Simulation summary

optB88-vdW run on rhombohedral PtSnNbTe6 [R3] finished: density of states within about 0.2 eV of the Fermi level = 0.520 states/eV per atom
PBEsol run on TaZn2 [Fd-3m] finished: density of states within about 0.2 eV of the Fermi level = 0.392 states/eV per atom, shear modulus (Hill average) = 105.0 GPa, Young's modulus (Hill average) = 261.8 GPa, elastic constant C11 = 316.2 GPa, elastic constant C12 = 99.89 GPa, elastic constant C44 = 103.0 GPa